According to BLYP, C_i⁰ in Fe1 Rh2 S4 in I41/amd, tetragonal (28-atom cell) has a density of states within about 0.4 eV of the Fermi level of 0.573 states/eV per atom. At the HSE06 level, the (101) surface plane of Ge1 La2 Pd2 in P4/mbm, tetragonal (10.6 Å film) shows a theoretical band gap of 0.0 eV. At the PBEsol level, Nb_Ti in MAX-phase Ti2AlN (1 in 16) shows a density of states within about 0.4 eV of the Fermi level of 0.432 states/eV per atom. According to HSE06, Ti4Ag2Al9Fe in Cmmm (middle pair) has a density of states within about 0.4 eV of the Fermi level of 0.333 states/eV per atom, a spin polarisation near the Fermi level of 6.41 %, a net spin moment of the cell of 3.635 μB and a largest spin moment on one atom of 2.948 μB. According to r2SCAN+D3(BJ), Ag1 Cu4 Pt2 in R3m, rhombohedral has a theoretical band gap of 0.0 eV. At the MS1 level, Hf_Y in Sb2 Sc1 Y1 in R-3m, rhombohedral (1 in 7) shows a density of states within about 0.4 eV of the Fermi level of 0.188 states/eV per atom. According to HSE06, the (110) surface plane of Cu3 La2 O6 Y1 in C2/m, monoclinic (3.6 Å film) has an electron affinity of 1.8 eV. According to HSE06, the (010) surface of SrY2Ni4Ga2 in C2/m (6.1 Å film) (remark: doubtful: it includes the strain energy of another functional's geometry) has a surface energy of 1.3 J/m2.